Simulation summary

Compound, Space group, System, Method, Remark, Result
4H-SiC, P63mc, "As on Si's site next to F on C's site, in its lowest form at each charge", HSE06, it may have changed its form; not checked against measurements, "formation energy at -2% (001) biaxial strain relative to the unstrained crystal, q = 0 -49 meV; formation energy at +2% (001) biaxial strain relative to the unstrained crystal, q = 0 -762 meV"
wurtzite GaN, P63mc, "Au on Ga's site, in its lowest form at each charge", HSE06, a doubtful electronic state; it may have changed its form; not checked against measurements, "formation energy at -2% (001) biaxial strain relative to the unstrained crystal, charge state -1, Fermi level at the valence band maximum 128 meV"
β-Si3N4, P63/m, "Ti on Si's site, in its lowest form at each charge", HSE06, the supercell may bias an open shell's anisotropy; a charge isn't stable at this strain; not checked against measurements, "formation energy at -2% (001) biaxial strain relative to the unstrained crystal, charge state -2, Fermi level at the valence band maximum 400 meV"
rhombohedral lanthanum aluminum oxide, -, "interstitial H, lowest-energy configuration for each charge state", HSE06, "rough, as the host's stress is far from linear; it may have changed its form; not checked against measurements", "formation energy at -2% (001) biaxial strain relative to the unstrained crystal, charge state -1, Fermi level at the valence band maximum 165 meV; formation energy at +2% (001) biaxial strain relative to the unstrained crystal, charge state -1, Fermi level at the valence band maximum -340 meV; formation enthalpy change of the defect in charge state -1 with uniaxial loading along [100] to +1% strain, preferred orientation, Fermi energy at the valence-band edge -132 meV"
aluminum nitride, -, "substitutional B on the Al site next to substitutional C on the N site, lowest-energy configuration for each charge state", HSE06, it may have changed its form; not checked against measurements, "formation energy at -2% (001) biaxial strain relative to the unstrained crystal, q = 0 -288 meV"